Computed values

crystal & symmetry & system & theory & remark & result \\
\hline
trigonal SnSiC2 & P3m1, #156 & - & MACE-MPA-0 (machine-learned potential) & - & volume 13.5 Å³/atom \\
trigonal InBNP & P3m1, #156 & - & r2SCAN+D3(BJ)-ATM & - & volume 13.8 Å³/atom \\
orthorhombic SnCe2S5 & Pbam, #55 & (100) biaxial strain, ε = -0.5% & CHGNet 0.3.0 (machine-learned potential) & doubtful: it relaxed to a cell whose proportions differ from the given one's by over 8% & volume 22.2 Å³/atom \\
HfAsI & P3m1 & +2% biaxial strain in the (0001) plane & PBE+D3(BJ) & - & strain normal to the (0001) plane -0.766 % \\
Mg2GeSiO6 & R3 & - & DFT-PBEsol & - & elastic constant C13 82.10 GPa; elastic constant C33 317.9 GPa; elastic constant C44 93.43 GPa; Poisson's ratio (Hill average) 0.254; longitudinal speed of sound in a polycrystal 8.784 km/s; transverse speed of sound in a polycrystal 5.048 km/s \\
cubic Hf3N4 & I-43d & +2% biaxial strain in the (111) plane, other dimensions held & DFT-PBE & - & mean electron mass 0.41 m_e \\
TiTaNbRu3 & Pmm2 & -2.25% biaxial strain in the (001) plane, other dimensions held & DFT-PBEsol & - & density of states within about 0.4 eV of the Fermi level 0.727 states/eV per atom; energy relative to the unstrained cell 28.01 meV/atom; mean in-plane stress, positive in tension -14.19 GPa \\
trigonal InB2PAs2 & P3m1, #156 & in the GaB2PAs2 lattice & DFT-HSE06 & - & calculated smallest direct gap 0.959 eV \\